Simulation summary

r2SCAN ΔSCF on r2SCAN+rVV10 geometries gives an O atom (bonded to H and C; donating an H bond to F) of intact adsorbed acetic acid on non-crystalline HfO₂ carrying 6.7 fluorine atoms per nm² of surface (0.84 nm⁻² coverage) (remark: its lab check passed, but had no case like this; one small patch, and a learned potential made the glass; the surface is metastable, as it has a lower form; at best metastable, as a reacted form is lower; a bond of the surface opens) a core-level O 1s binding energy (from the vacuum level of the adsorbate-free surface, calibrated to one measured line) of 540.12 eV, a core-level O 1s binding-energy shift (relative to the substrate's own line) of 4.49 eV, an initial-state part of the O 1s shift (relative to the substrate's own line) of 2.60 eV and a final-state (screening) part of the O 1s shift (relative to the substrate's own line) of 1.89 eV.
PBEsol ΔSCF on r2SCAN+rVV10 geometries predicts that a surface O atom (bonded to 3 Y, and to Mo of the adsorbate; 0.1 Å above the adsorbate-free surface's top heavy atom) beside intact adsorbed MoO2Cl2 on pristine bixbyite-type Y₂O₃(111) (0.52 nm⁻² coverage) (remark: its lab check passed, but had no case like this; partly dissociated, with a bond stretched by over 18%; at best metastable, as a reacted form is lower) has a core-level O 1s binding energy (from the vacuum level of the adsorbate-free surface, calibrated to one measured line) of 535.94 eV and a core-level O 1s binding-energy shift (relative to the substrate's own line) of 1.90 eV.
PBEsol ΔSCF on r2SCAN+rVV10 geometries predicts that an O atom (bonded to C and P; one of 3 alike) of intact adsorbed PO(OMe)3 on clean Cu(111) (1.14 nm⁻² coverage) (remark: its lab check passed, but had no case like this; the hole is probably overscreened in this small cell; a charge-transfer final state, so the main line may lie higher) has a core-level O 1s binding energy (from the Fermi level, calibrated to one measured line) of 534.22 eV.
r2SCAN ΔSCF on r2SCAN+rVV10 geometries gives a surface O atom (bonded to 2 Ta, and to Ti of the adsorbate; 3.2 Å below the adsorbate-free surface's top heavy atom) beside the adsorbed product of the step O-H* + O-Ti(NMe2)3* → (O)2Ti(NMe2)2* + HNMe2 (earlier: Ti(NMe2)4 binds at O-H and loses NMe2 as HNMe2) on a-Ta₂O₅ with OH coverage of 4.7 nm⁻² (0.79 nm⁻² coverage) (remark: its lab check passed, but had no case like this; one small patch, and a learned potential made the glass; the surface is metastable, as it has a lower form; the product may have lower forms) a core-level O 1s binding energy (from the vacuum level of the adsorbate-free surface, calibrated to one measured line) of 535.18 eV, a core-level O 1s binding-energy shift (relative to the substrate's own line) of -0.05 eV, an initial-state part of the O 1s shift (relative to the substrate's own line) of 0.01 eV and a final-state (screening) part of the O 1s shift (relative to the substrate's own line) of -0.06 eV.
r2SCAN ΔSCF on r2SCAN+rVV10 geometries gives a surface O atom (bonded to Si, and to W of the adsorbate; 0.3 Å below the adsorbate-free surface's top heavy atom) beside the adsorbed product of the step O-WCl4* + AlHMe2 → O-WHCl3* + AlMe2Cl (earlier: WCl5 binds at O-H and loses Cl as HCl) on low-cristobalite SiO₂ (101) facet terminated by single silanols at 4.9/nm² (0.61 nm⁻² coverage) (remark: its lab check passed, but had no case like this; the product may have lower forms) a core-level O 1s binding energy (from the vacuum level of the adsorbate-free surface, calibrated to one measured line) of 537.82 eV, a core-level O 1s binding-energy shift (relative to the substrate's own line) of -0.15 eV, an initial-state part of the O 1s shift (relative to the substrate's own line) of 0.91 eV and a final-state (screening) part of the O 1s shift (relative to the substrate's own line) of -1.06 eV.
HSE06 ΔSCF on r2SCAN+rVV10 geometries gives a surface O atom (bonded to H and 2 Al, and to Ga of the adsorbate; 0.1 Å above the adsorbate-free surface's top heavy atom) beside the adsorbed product of the step O-H* + O-GaEt2* → (O)2GaEt* + C2H6 (earlier: GaEt3 binds at O-H and loses Et as C2H6) on hydroxylated α-Al2O3(0001), with 15.3 bridging OH per nm² (coverage 0.73 per nm²) (remark: its lab check passed, but had no case like this; the product may have lower forms) a core-level O 1s binding energy (from the vacuum level of the adsorbate-free surface, calibrated to one measured line) of 536.71 eV and a core-level O 1s binding-energy shift (relative to the substrate's own line) of 2.56 eV.
HSE06 ΔSCF on r2SCAN+rVV10 geometries gives a surface O atom (bonded to 2 H and 2 La; donating 2 H bonds to O; 0.2 Å above the adsorbate-free surface's top heavy atom) beside reacted SiH2I2 (split into H2ISi (on O) and I (on La)) on hydroxylated (0001) surface of hexagonal La₂O₃ with 10.0 OH groups per nm² (0.83 nm⁻² coverage) (remark: its lab check passed, but had no case like this; one of several forms of this termination; the surface is metastable, as it has a lower form; other products may be lower; a little less sure, as it converged slowly) a core-level O 1s binding energy (from the vacuum level of the adsorbate-free surface, calibrated to one measured line) of 536.15 eV.
r2SCAN ΔSCF on r2SCAN+rVV10 geometries gives a surface O atom (bonded to H and Ga, and to Zr of the adsorbate; accepting an H bond from O; 0.5 Å below the adsorbate-free surface's top heavy atom) beside the adsorbed product of the step O-H* + ZrCp(NMe2)3 → O-Zr(C5H5)(NMe2)2* + HNMe2 on hydroxylated (010) face of beta-Ga₂O₃ bearing 5.8 terminal and 5.8 bridging OH groups per square nanometer (0.73 nm⁻² coverage) (remark: its lab check passed, but had no case like this; the product may have lower forms) a core-level O 1s binding energy (from the vacuum level of the adsorbate-free surface, calibrated to one measured line) of 536.64 eV, a core-level O 1s binding-energy shift (relative to the substrate's own line) of 0.90 eV, an initial-state part of the O 1s shift (relative to the substrate's own line) of 0.23 eV and a final-state (screening) part of the O 1s shift (relative to the substrate's own line) of 0.67 eV.